Calculations on calcium nickel nitride (P42/mmc, tetragonal) with r2SCAN meta-GGA yield a product of resistivity and electron mean free path along the least favourable axis of 811 ×10⁻¹⁶ Ω m². With r2SCAN meta-GGA, we obtain for Co3Ni2Ir2 (C2/m, monoclinic) a size of the Ir NMR quadrupolar coupling CQ of 133 MHz and a maximum iridium nuclear quadrupole resonance (NQR) frequency of 74.4 MHz. Calculations on CsYFeS3 (P21/m) with HSE06 hybrid DFT yield a computed bandgap energy of 2.35 eV. With r2SCAN meta-GGA, we obtain for LaAuGe3 (Cmcm) a Vzz(Au) of -7.08 ×10²¹ V/m² and a gold electric field gradient (EFG) asymmetry parameter of 0.03. Calculations on PdZnIn4 (P4/mmm, tetragonal) with r2SCAN meta-GGA yield a convex hull distance ΔE_hull of 5 meV per atom. Calculations on Bi2TeI (R-3m, rhombohedral) with HSE06 with spin–orbit coupling yield an intrinsic electrical conductivity in the c direction divided by the relaxation time at 300 K of 1.2 ×10¹⁸ per Ω m s, an intrinsic electrical conductivity in the c direction divided by the relaxation time at 600 K of 1.4 ×10¹⁸ per Ω m s and an intrinsic electrical conductivity in the c direction divided by the relaxation time at 900 K of 1.8 ×10¹⁸ per Ω m s. Calculations on FePd4Pt3 (Pmmn) with r2SCAN with spin–orbit coupling yield a Fe orbital moment for magnetization along the c axis of 0.070 μ_B and a m_orb(Fe) for M ∥ a of 0.066 μ_B. Calculations on CoAlF5 (Immm, orthorhombic) with r2SCAN+U yield a magnetic moment per atom of 0.00 μ_B/atom. With r2SCAN meta-GGA, we obtain for the 193Ir Mössbauer parameters of Y2IrSn (P4/mmm, tetragonal) an Ir quadrupole splitting of 1.31 mm/s, a Vzz(Ir) of 8.51 ×10²¹ V/m² and an iridium electric field gradient (EFG) asymmetry parameter of 0.00. Calculations on the P-4m2 CdZnTe2 (001) [zincblende (100)]/F-43m InAs (100) heterointerface, lattice match 3 with HSE06 hybrid DFT (remark: not checked against measurements) yield an Ev(CdZnTe2) - Ev(InAs) of 0.12 eV. Calculations on R3m InSe (0001) covered by R-3m CaGa2As2 (20-25) with r2SCAN+rVV10 yield an interface dipole Δ of -0.87 eV. With r2SCAN with HSE06 band edges, we obtain for a Li_Nb center in Li4Ta3NbO12 (R3, rhombohedral) (at the chemical potential limit most favorable to the defect) (remark: further charges may be stable) a ΔEf(q = +1) with the Fermi energy at the VBM of 3.86 eV, a ΔEf(q = 0) with the Fermi energy at the VBM of 5.66 eV, a ΔEf(q = -1) with the Fermi energy at the VBM of 7.84 eV and a ΔEf(q = -2) with the Fermi energy at the VBM of 10.33 eV.